Task: estimate the HSE06-D3(BJ)//r²SCAN+rVV10 with a ωB97M-V cluster correction result for the reaction SnCl2(g) → SnCl2* (addition to dangling bonds; the Sn atom bridges the two sites) at the two atoms of one dimer (bare Ge and bare Ge) on otherwise Cl-covered Ge(001)-2×1 (2.56 nm² cell) (remark: not checked against measurements).
Answer: reaction energy relative to the separated reactants -0.76 eV

Q: What does r²SCAN on r²SCAN+rVV10 geometries give for the reaction Zn-O + CH3OH → Zn-OCH3 + H-O of one molecule with one Zn-O bond in InGaZnO₄ (amorphous) (averaged over 3 representative bonds) (remark: the same calculation in r2SCAN+rVV10 missed its lab check on reaction energies; a learned potential made the glass; the search is unsure in glasses with a metal; many such bonds gave no path; at some sites the attacked bond doesn't fully break; at some sites it includes a lasting rearrangement of the glass)?
A: The overall reaction energy from the free gas molecule and guest-free glass to the product (negative if downhill) is 2.75 eV.

Task: estimate the r²SCAN+rVV10//rev-vdW-DF2 result for the surface reaction Ni(cyclo[CCHCHCHCH])(CH₂CHCH₂)(ads) → Ni(CH₂CHCH₂)(ads) + cyclo[CCHCHCHCH](ads) on NiAl(100) (Al termination) (remark: this method puts whole depositions too far uphill; an adsorbate's ring lies on the surface, and has nearly left its metal).
Answer: ΔE_rxn (species adsorbed separately) -0.47 eV

Task: estimate the rev-vdW-DF2 result for the reaction AlH(CH3)2Cl* + RuCl3* → Ru(CH3)Cl3* + AlH(CH3)Cl* on Al/Ru-terminated RuAl(110) (remark: this method puts whole depositions too far uphill).
Answer: ΔE_rxn (species adsorbed separately) -1.19 eV

Task: estimate the optB88-vdW//rev-vdW-DF2 result for the reaction Ru(dmbd)(CO)3* → Ru(CH3C(CH)C(CH2)CH3)(CO)3* + H* on Ru(10-15) (dmbd: 2,3-dimethylbutadiene) (remark: this method puts whole depositions too far uphill).
Answer: ΔE_rxn (species adsorbed separately) -0.64 eV

Task: estimate the optB88-vdW//rev-vdW-DF2 result for O atom transfer from adsorbed MoO₂ to the Si-terminated Mo₅Si₃(110) surface, leaving MoO* (remark: this method puts whole depositions too far uphill).
Answer: ΔE_rxn (species adsorbed separately) -0.22 eV

Q: What does rev-vdW-DF2 give for the reaction CCHCHCO* → CCHCHC* + O* on Ir(100) (remark: not checked against measurements)?
A: The ΔE_rxn (species adsorbed separately) is 0.09 eV.

Task: estimate the RPBE//rev-vdW-DF2 result for the formation of Si(CH₃)(OC(CH₃)(CHC(CH₃)(O)))* and CH₃* from Si(CH₃)₂(OC(CH₃)(CHC(CH₃)(O)))* on the Pt(111) slab (remark: not checked against measurements).
Answer: ΔE_rxn (species adsorbed separately) -0.49 eV

Q: What does optB88-vdW//rev-vdW-DF2 give for O₂ dissociation (O₂* → 2 O*) on Rh(211) with 2.8 preadsorbed CH₂CHCH₂ per nm² (slab cell with a surface area of 1.07 nm²) (remark: not checked against measurements; the layer rearranges into a higher form than its reference, and a lower one may exist)?
A: The ΔE_rxn (species adsorbed separately) is -2.11 eV.

Task: estimate the ωB97M-V//r²SCAN+rVV10 result for the reaction CH3* + H* → CH4(g) (recombinative desorption) at two bonded surface atoms (In-CH3 and As-H) on otherwise unpassivated GaAs(110) surface (in-plane supercell area 1.35 nm²) (remark: not checked against measurements).
Answer: ΔE_rxn (separated products) -0.31 eV, ΔE(ads. products), pre-desorption reaction energy -0.54 eV and product desorption energy 0.23 eV

Task: estimate the rev-vdW-DF2 result for the decomposition of adsorbed Mo(NH₃)(PF₃)₄ to adsorbed Mo(PF₃)₄ and NH₃ over the Mo/N-terminated (001) surface of β-Mo₂N (remark: this method puts whole depositions too far uphill; the program warned about an electronic state).
Answer: ΔE_rxn (species adsorbed separately) -1.60 eV

Task: estimate the r²SCAN+rVV10//rev-vdW-DF2 result for the elementary step Ni(CH₂CHCH₂)* → CH₂CHCH₂* + Ni* on an Si-terminated NiSi₂(111) slab carrying 7.8 preadsorbed Si per nm² (slab cell with a surface area of 1.15 nm²) (remark: this method puts whole depositions too far uphill; the surface itself rearranges).
Answer: ΔE_rxn (species adsorbed separately) -0.59 eV

Task: estimate the RPBE//rev-vdW-DF2 result for the Al(CH₃)ClI* → Al(CH₃)Cl* + I* step on Al-terminated D0₂₃-ZrAl₃(110) (remark: this method puts whole depositions too far uphill).
Answer: ΔE_rxn (species adsorbed separately) -0.28 eV

Q: What does HSE06-D3(BJ)//r²SCAN+rVV10 give for the reaction O-H* + (O)2SiHCl* → (O)3SiH* + HCl (later ligand exchange; following O-H* + SiHCl3 → O-SiHCl2* + HCl and then O-H* + O-SiHCl2* → (O)2SiHCl* + HCl; the grafted Si is bonded to two O of the surface) on hydroxyl-terminated α-Al₂O₃(0001), 15.3 bridging OH per nm² (in-plane supercell area 1.37 nm²) (remark: not checked against measurements)?
A: The ΔE_rxn (separated products) is 0.90 eV.

Task: estimate the RPBE//r²SCAN+rVV10 result for the ligand transfer F* + GeCl4 → Cl* + GeFCl3, which hands Cl to a top Ga atom (originally bonded to 3 F and 2 O) on fluorinated β-Ga2O3(010), with 11.6 F per nm² (1.37 nm² cell) (remark: not checked against measurements; the ligand ends on another atom; the surface is metastable, as it has a lower form).
Answer: ΔE_reaction, most strongly bound state found to noninteracting products -0.39 eV

Q: What does RPBE//r²SCAN+rVV10 give for the ligand transfer F* + AlH(CH3)2 → H* + AlF(CH3)2, which hands H to a top Zr atom (originally bonded to 5 F and 3 O) on fluorinated (-111) facet of m-ZrO₂ carrying 18.0 F per square nanometre (1.33 nm² slab cell) (remark: not checked against measurements; the product has a lower form; the starting site has a lower form; the surface is metastable, as it has a lower form)?
A: The E_rxn, isolated reactants to isolated products is 0.23 eV and the E_des of the gaseous product is 0.53 eV.